monoclinic intermetallic Sc4Fe2Ga5 (space group P2/m, monoclinic) | r2SCAN meta-GGA | distance between nearest iron atoms 2.29 Å | nearest-neighbour bond length d(Fe–Ga) 2.59 Å | distance between nearest gallium atoms 2.64 Å | nearest-neighbour bond length d(Sc–Fe) 2.71 Å
TlPaNpO6 (space group Imma) | r2SCAN meta-GGA | nearest-neighbour bond length d(Np–O) 2.05 Å | nearest-neighbour bond length d(Pa–O) 2.17 Å | nearest-neighbour bond length d(Tl–O) 2.59 Å
La2RuAgZn (space group P21/m) | r2SCAN meta-GGA | nearest-neighbour bond length d(Ru–Zn) 2.55 Å | nearest-neighbour bond length d(Ag–Zn) 2.67 Å | nearest-neighbour bond length d(La–Ru) 2.77 Å
cubic intermetallic Nb3Mn (space group Fm-3m, cubic) | r2SCAN meta-GGA | nearest-neighbour bond length d(Nb–Mn) 2.79 Å | distance between nearest niobium atoms 2.79 Å
orthorhombic lanthanum palladium arsenide (LaPd4As2) (space group Cmmm, orthorhombic) | r2SCAN meta-GGA | nearest-neighbour bond length d(Pd–As) 2.45 Å | nearest-neighbour bond length d(La–Pd) 3.22 Å
orthorhombic intermetallic Ce2Ru2Al (space group Cmce, orthorhombic) | r2SCAN meta-GGA | nearest-neighbour bond length d(Ru–Al) 2.56 Å | nearest-neighbour bond length d(Ce–Ru) 2.62 Å
C12H8Br2CoN4 (space group P-1) | r2SCAN+rVV10 | nearest-neighbour bond length d(C–H) 1.08 Å | nearest-neighbour bond length d(C–N) 1.16 Å | distance between nearest carbon atoms 1.38 Å | nearest-neighbour bond length d(Co–N) 2.11 Å | nearest-neighbour bond length d(Co–Br) 2.58 Å
Sr2Au3In4Ga (space group P-4m2) | r2SCAN meta-GGA | nearest-neighbour bond length d(Au–In) 2.70 Å | nearest-neighbour bond length d(In–Ga) 2.77 Å | nearest-neighbour bond length d(Sr–In) 3.54 Å